With a mean-field microkinetic model on rev-vdW-DF2 (worse than guessing on published processes), we obtain for MoSi2 growth on Si-terminated h-MoSi2(10-11) by thermal ALD with sequential MoF5 and SiH3CH3 pulses (doses: 10 Pa for 2 s then 100 Pa for 10 s, with 5 s purges) (remark: this model missed its lab check; saturation is unsure, as dense layers rebuild the surface; self-limited growth, off the film's composition, with solid C favoured) a net Mo growth per cycle (200 °C) of 1.6 atoms/nm² and a net Si growth per cycle (200 °C) of 0.69 atoms/nm².